Simulation summary

Calculations on the (100) surface of AgCd2GaO4 (silver cadmium gallium oxide) (space group I-42m) (7.7 Å thick film) with r2SCAN yield a surface energy of 1.24 J/m^2.
Calculations on the NiLaBN (100) surface (space group P4/nmm) (5.6 Å thick film) with WC (remark: doubtful: it includes the strain energy of another functional's geometry) yield a surface energy of 1.94 J/m^2.